RbSrCl3 (P4/mbm) was studied in hybrid DFT (HSE06), where its formation energy equals -2.41 eV per atom.
Within DFT (LDA), NaZr3O6 (Cm) (remark: doubtful: it includes the strain energy of another functional's geometry) is found to have a formation energy of -3.41 eV per atom.
Within RPA@r2SCAN, WGe2 (I4/mmm) is found to have a formation energy of 0.06 eV per atom.
trigonal Au₅Ag₄Bi (P3m1) was studied in r2SCAN+SOC (remark: doubtful: it includes the strain energy of another functional's geometry), where its formation energy equals 0.14 eV per atom.
cubic Hf₃Pd (Pm3̄n) was studied in AM05 (remark: doubtful: it includes the strain energy of another functional's geometry), where its formation energy equals -0.27 eV per atom.
tetragonal Ge₂Pb₃ZnO₆ (P4mm) was studied in rVV10, where its formation energy equals -1.17 eV per atom.
Within HSE06+D3(BJ), TiPt4S4Se6 (P3m1) (remark: doubtful: it includes the strain energy of another functional's geometry) is found to have a formation energy of -0.63 eV per atom.
IrAgS4 (P2/m) was studied in DFT (PBEsol), where its formation energy equals -0.26 eV per atom.
trigonal ordered In₁.₅Al₁.₅N₂As (P3m1) was studied in DFT (r2SCAN) (remark: doubtful), where its formation energy equals -0.36 eV per atom.
Within MACE-MPA-0 (machine-learned potential), Mo4Ru3Al (Pmmm) is found to have a formation energy of 0.17 eV per atom.
monoclinic Ga₂Al₂NP₃ (Cm) was studied in DFT (PBEsol), where its formation energy equals -0.51 eV per atom.
Within SOGGA, tetragonal Cs₂NbBr₄I₂ (I4/mmm) is found to have a formation energy of -1.36 eV per atom.
rhombohedral Ti₃Ag₃Pd₂ (R3̄m) was studied in DFT (r2SCAN), where its formation energy equals -0.06 eV per atom.
monoclinic Re₂GaC (C2/m) was studied in rev-vdW-DF2 (remark: doubtful: it includes the strain energy of another functional's geometry), where its formation energy equals 0.31 eV per atom.
tetragonal WRu₃CoSi₅ (P4mm) was studied in mBEEF (remark: doubtful: it includes the strain energy of another functional's geometry), where its formation energy equals -0.42 eV per atom.
orthorhombic ScNiNO (Pmmm) was studied in DFT (PBEsol), where its formation energy equals -1.47 eV per atom.
Within DFT (r2SCAN), orthorhombic YAsS (Pnma) is found to have a formation energy of -1.82 eV per atom.
Hf2OF5 (Immm) was studied in LAK (remark: doubtful: it includes the strain energy of another functional's geometry), where its formation energy equals -3.87 eV per atom.
monoclinic CsKNH₅ (Cm) was studied in hybrid DFT (HSE06), where its formation energy equals -0.25 eV per atom.
Within DFT (PBEsol), YZr2Rh4Zn (R-3m) is found to have a formation energy of -0.72 eV per atom.
tetragonal strontium iron niobate (I4/m) was studied in optPBE-vdW (remark: not the ground state; doubtful), where its formation energy equals -2.77 eV per atom.
MnRhNiZn (Pmmm) was studied in hybrid DFT (HSE06) (remark: doubtful: it includes the strain energy of another functional's geometry), where its formation energy equals -0.43 eV per atom.
rock-salt germanium monoselenide was studied in r2SCAN+rVV10, where its formation energy equals -0.17 eV per atom. Experiment gives GeSe (Pnma) a formation enthalpy of -50.3 kJ/mol, or -0.261 eV/atom (298.15 K, fluorine combustion calorimetry).
rhombohedral NaBe₄P₃ (R3̄m) was studied in DFT (PBEsol), where its formation energy equals -0.34 eV per atom.
cubic TiAuNiGa (F4̄3m) was studied in hybrid DFT (HSE06) (remark: doubtful: it includes the strain energy of another functional's geometry), where its formation energy equals -0.40 eV per atom.
Within DFT (PBEsol), rhombohedral Sr₃Sc₄O₉ (R3) is found to have a formation energy of -3.35 eV per atom.
Within PET-OMAD-S (machine-learned potential), CuIn3Sb2S2 (P-4m2) is found to have a formation energy of -0.22 eV per atom.
Within WC, cubic Ba₂IrZnSe₆ (Fm3̄m) is found to have a formation energy of -0.76 eV per atom.
Within DFT (PBEsol), hexagonal W₂TiSe₆ (P6̄m2) (remark: doubtful: it includes the strain energy of another functional's geometry) is found to have a formation energy of -0.68 eV per atom.
Within DFT (r2SCAN), orthorhombic Ca₂Pt₂Ga (Immm) is found to have a formation energy of -1.03 eV per atom.
rhombohedral SrMgPt₄Sn₂ (R3̄m) was studied in SevenNet-l3i5 (machine-learned potential), where its formation energy equals -0.70 eV per atom.
Within rev-vdW-DF2, triclinic C₉Cl₅N (P1̄) (remark: doubtful: it includes the strain energy of another functional's geometry) is found to have a formation energy of 0.24 eV per atom.